Compound; Space group; Functional; Remark; V/N [A^3/atom]
infinite-layer SrCuO2; P4/mmm; PBEsol; -; 13.0
rubidium potassium arsenide RbK5As2; P3m1, No. 156; MACE-MPA-0 (machine-learned potential); -; 38.7
cesium nickel hydride Cs2NiH4; I4/mmm, No. 139; PBEsol; -; 22.0
yttrium iron carbide YFeC2; Amm2, No. 38; HSE03; doubtful; 12.5